Simulation summary

| compound | space group | system | method | lattice thermal conductivity within one 100 nm grain (a) [W/(m K)] | lattice thermal conductivity within one 100 nm grain (b) [W/(m K)] | lattice thermal conductivity within one 100 nm grain (c) [W/(m K)] |
|---|---|---|---|---|---|---|
| La2MnZrS6 | P2_1/c, No. 14 | temperature: 300 K | r2SCAN | 1.1 | 1.3 | 1.2 |
| CdIn4As4Se | R3m, No. 160 | temperature: 600 K | r²SCAN+rVV10 | 2.6 | 2.6 | 1.8 |
| FeSn(BO3)2 | P-1, No. 2 | temperature: 300 K | r²SCAN+U | 9.8 | 9.3 | 6.4 |
| BiMnWO6 | Cc, No. 9 | temperature: 300 K | r²SCAN+U | 1.9 | 1.7 | 1.3 |
| TiOBr | Pmmn | at 600 K | r²SCAN+U+rVV10 | 4.0 | 6.0 | 0.44 |
| RaFe2Se4 | I4/m, No. 87 | temperature: 300 K | r²SCAN+rVV10 | 0.58 | 0.58 | 2.3 |
| AgCuGa2O4 | P-6m2, No. 187 | temperature: 600 K | r2SCAN | 6.6 | 6.6 | 7.7 |
| La5O2NS4 | C2/m | at 600 K | r2SCAN | 1.2 | 1.9 | 0.86 |
| Ba3LaScS6 | R-3c, No. 167 | temperature: 600 K | r²SCAN+rVV10 | 0.81 | 0.81 | 1.1 |
| CaPd(CO3)2 | R-3, No. 148 | temperature: 600 K | r2SCAN | 2.4 | 2.4 | 1.9 |
| In2Se3 | Cc, No. 9 | temperature: 600 K | r²SCAN+rVV10 | 0.89 | 0.67 | 0.95 |
| Tl6TeO12 | R-3, No. 148 | temperature: 300 K | r2SCAN | 2.0 | 2.0 | 1.9 |
| BaPtF | R-3m, No. 166 | temperature: 300 K | r2SCAN | 5.2 | 5.2 | 1.5 |
| YMnAlO5 | Pbam, No. 55 | temperature: 600 K | r²SCAN+U | 3.9 | 6.0 | 5.7 |
| Ca5Al2Sb6 | Pbam | at 300 K | r²SCAN+rVV10 | 1.1 | 1.1 | 2.1 |
| CaMg5Sb4 | P-3m1, No. 164 | temperature: 300 K | r²SCAN+rVV10 | 1.4 | 1.4 | 1.1 |
| SrMnTeO6 | P312, No. 149 | temperature: 600 K | r²SCAN+U | 4.7 | 4.7 | 2.2 |
| PrYbSe3 | Cmcm, No. 63 | temperature: 600 K | r²SCAN+rVV10 | 1.3 | 0.64 | 0.74 |
| SnTeSe4 | C2/m, No. 12 | temperature: 300 K | r²SCAN+rVV10 | 0.67 | 3.7 | 3.4 |
| Ag2Cu2TiS4 | I-42m, No. 121 | temperature: 300 K | r2SCAN | 0.67 | 0.67 | 0.34 |
| SrAl4S7 | Pmn21 | at 300 K | r2SCAN | 0.63 | 1.1 | 1.2 |
| Mg5VO6 | C2/m, No. 12 | temperature: 600 K | r²SCAN+U | 10 | 8.9 | 9.9 |
| BiAl2S4 | P4/nnc, No. 126 | temperature: 300 K | r2SCAN | 2.0 | 2.0 | 5.3 |
| InSiTe3 | C2/m | at 300 K | r²SCAN+rVV10 | 1.9 | 1.8 | 0.57 |
| K2ZrGe2O7 | C2/c, No. 15 | temperature: 300 K | r2SCAN | 2.0 | 1.9 | 1.7 |
| Fe12O13 | P1, No. 1 | temperature: 600 K | r²SCAN+U | 2.4 | 2.3 | 2.2 |
| ZrSe2 | R-3m, No. 166 | temperature: 300 K | r²SCAN+rVV10 | 6.2 | 6.2 | 1.1 |
| BaP | Pbca, No. 61 | temperature: 300 K | r²SCAN+rVV10 | 2.2 | 1.9 | 1.1 |
| Ba3FeSbO7 | I4mm, No. 107 | temperature: 300 K | r²SCAN+U | 4.7 | 4.7 | 1.2 |
| ZnAu2F8 | P2_1/c, No. 14 | temperature: 300 K | r2SCAN | 1.5 | 0.61 | 1.2 |
| K3Ho(PO4)2 | P21/m | at 300 K | r2SCAN | 0.93 | 1.5 | 1.3 |
| AlCrSe3 | Pnma, No. 62 | temperature: 300 K | r2SCAN | 2.2 | 13 | 2.4 |